DFT results

(011) facet of nonpolar orthorhombic ZrO2 (Pbcn), bare, energetically preferred termination from the search; r²SCAN+rVV10 (remark: not checked against measurements; the Pbcn crystal isn't quite a minimum); surface energy: 1.93 J/m²
HfO2 (Pbca) (201) surface, long axis a, with water at a chemical potential of -1.0 eV from a free molecule's energy at 0 K, lowest termination found; r²SCAN+rVV10 (remark: this method missed its lab check); surface energy: 1.25 J/m²
the (010) surface of brookite (Pbca) TiO2, long axis a, with water at a chemical potential of -1.0 eV from a free molecule's energy at 0 K, lowest termination found; r²SCAN+rVV10 (remark: this method missed its lab check); surface energy: 1.04 J/m²
(100) surface of rock salt (Fm-3m) ZnO, Δμ_H2O = -1.5 eV relative to a free H2O molecule at 0 K, lowest-energy termination found; r²SCAN+rVV10 (remark: not checked against measurements); surface energy: 1.08 J/m²; water coverage: 0 H2O per nm²